{"compound": "Σ17(334)[1-10] STGB in bcc W", "method": "DFT (PBEsol)", "remark": "the same calculation in r2SCAN missed its lab check", "grain boundary energy [J/m²]": 2.512}
{"compound": "Σ = 19 (532)[-111] symmetrical tilt GB in fcc Au", "method": "DFT (r2SCAN)", "remark": "this method missed its lab check", "grain boundary energy [J/m²]": 0.370, "excess volume per area [Å]": 0.30}
{"compound": "the Σ9 (111)/(-1-15)[1-10] asymmetric tilt grain boundary in rock-salt TaC", "method": "RPBE", "remark": "not checked against measurements", "grain boundary energy [J/m²]": 1.834}
{"compound": "asymmetric 38.8° grain boundary (-8 -11 10)/(16 -5 -2) (Σ95) in fcc Rh", "method": "DFT (PBEsol)", "remark": "not checked against measurements; a lower structure may exist", "grain boundary energy [J/m²]": 1.82}
{"compound": "Σ = 57 (774)/[1-10] symmetrical tilt boundary in BCC molybdenum", "method": "DFT (PBEsol)", "remark": "the same calculation in r2SCAN missed its lab check", "grain boundary energy [J/m²]": 2.136}
{"compound": "the Σ17 (410)[001] symmetric tilt grain boundary in rock-salt MgO", "method": "hybrid DFT (HSE06)", "remark": "not checked against measurements", "grain boundary energy [J/m²]": 1.618}
{"compound": "Σ25 (430)[001] symmetric tilt grain boundary in diamond-cubic C", "method": "DFT (r2SCAN)", "remark": "not checked against measurements", "grain boundary energy [J/m²]": 3.778, "excess volume per area [Å]": 0.06}
{"compound": "Σ51 (772)[1-10] symmetric tilt grain boundary in bcc Nb", "method": "RPBE", "remark": "the same calculation in r2SCAN missed its lab check; may depend on the cell's size", "grain boundary energy [J/m²]": 1.028}
{"compound": "asymmetric 44.4° grain boundary (1 -11 5)/(-1 -1 1) (Σ21) in CsCl-type NiAl", "method": "RPBE", "remark": "not checked against measurements", "grain boundary energy [J/m²]": 1.08}
{"compound": "asymmetric 44.4° grain boundary (1 -11 5)/(-1 -1 1) (Σ21) in L12 Al3Sc", "method": "DFT (r2SCAN)", "remark": "not checked against measurements", "grain boundary energy [J/m²]": 1.07}
{"compound": "Σ51 (551)[1-10] symmetric tilt grain boundary in diamond-cubic Ge", "method": "hybrid DFT (HSE06)", "remark": "not checked against measurements", "grain boundary energy [J/m²]": 0.409}
{"compound": "(11-28)/(11-28) symmetric tilt interface with common [1-100] axis between two grains of hcp Ru", "method": "RPBE", "remark": "the same calculation in r2SCAN missed its lab check", "grain boundary energy [J/m²]": 1.935}
{"compound": "Σ33 (441)[1-10] symmetric tilt grain boundary in rock-salt TiN", "method": "DFT (r2SCAN)", "remark": "not checked against measurements", "grain boundary energy [J/m²]": 2.322, "excess volume per area [Å]": 0.43}
{"compound": "asymmetric Σ9 [1-10] (111)//(-1-15) tilt boundary in face-centered cubic aluminum", "method": "DFT (r2SCAN)", "remark": "this method missed its lab check", "grain boundary energy [J/m²]": 0.54, "excess volume per area [Å]": 0.30}
{"compound": "the Σ57 (558)[1-10] symmetric tilt grain boundary in bcc Ta", "method": "RPBE", "remark": "the same calculation in r2SCAN missed its lab check; may depend on the cell's size", "grain boundary energy [J/m²]": 0.988}
{"compound": "Σ65 (740)[001] symmetric tilt grain boundary in fcc Ir", "method": "RPBE", "remark": "the same calculation in r2SCAN missed its lab check", "grain boundary energy [J/m²]": 1.762}